First-principles data

Calculations on the 155Gd Mössbauer spectrum of Gd2BiAuO6 in P-1 with r2SCAN yield a Gd isomer shift relative to the SmPd3 source of 0.51 mm/s, an eQV_zz(Gd) of -3.07 mm/s, an electric field gradient V_zz at Gd of -6.97 ×10²¹ V/m² and an asymmetry parameter of the electric field gradient at Gd of 0.47.

Calculations on the 155Gd Mössbauer spectrum of GdZnGa in P63/mmc with r2SCAN yield a Gd isomer shift relative to the SmPd3 source of 0.49 mm/s, an eQV_zz(Gd) of -1.63 mm/s, an electric field gradient V_zz at Gd of -3.70 ×10²¹ V/m² and an asymmetry parameter of the electric field gradient at Gd of 0.00.

With r2SCAN+rVV10, we obtain for the 155Gd Mössbauer spectrum of La4GdSe5 in R-3m a Gd isomer shift relative to the SmPd3 source of 0.72 mm/s, an eQV_zz(Gd) of 0.62 mm/s, an electric field gradient V_zz at Gd of 1.40 ×10²¹ V/m² and an asymmetry parameter of the electric field gradient at Gd of 0.40.

Calculations on the 155Gd Mössbauer spectrum of GdCdSn2 in P4/mmm with r2SCAN yield a Gd isomer shift relative to the SmPd3 source of 0.63 mm/s, an eQV_zz(Gd) of -0.76 mm/s, an electric field gradient V_zz at Gd of -1.74 ×10²¹ V/m² and an asymmetry parameter of the electric field gradient at Gd of 0.00.

Calculations on the 155Gd Mössbauer spectrum of CsGdZnPo3 in Cmcm with r2SCAN+rVV10 yield a Gd isomer shift relative to the SmPd3 source of 0.54 mm/s, an eQV_zz(Gd) of 2.10 mm/s, an electric field gradient V_zz at Gd of 4.76 ×10²¹ V/m² and an asymmetry parameter of the electric field gradient at Gd of 0.36.

Calculations on the 155Gd Mössbauer spectrum of CaGdGa3O7 in Cmm2 with r2SCAN yield a Gd isomer shift relative to the SmPd3 source of 0.58 mm/s, an eQV_zz(Gd) of -10.75 mm/s, an electric field gradient V_zz at Gd of -24.4 ×10²¹ V/m² and an asymmetry parameter of the electric field gradient at Gd of 0.02.

With r2SCAN, we obtain for the 155Gd Mössbauer spectrum of LiGd2RuO6 in P21/c a Gd isomer shift relative to the SmPd3 source of 0.55 mm/s, an eQV_zz(Gd) of -6.07 mm/s, an electric field gradient V_zz at Gd of -13.8 ×10²¹ V/m² and an asymmetry parameter of the electric field gradient at Gd of 0.40.

Calculations on the 155Gd Mössbauer spectrum of GdCrS3 in Pnma with r2SCAN yield a Gd isomer shift relative to the SmPd3 source of 0.62 mm/s, an eQV_zz(Gd) of -0.88 mm/s, an electric field gradient V_zz at Gd of -2.00 ×10²¹ V/m² and an asymmetry parameter of the electric field gradient at Gd of 0.21.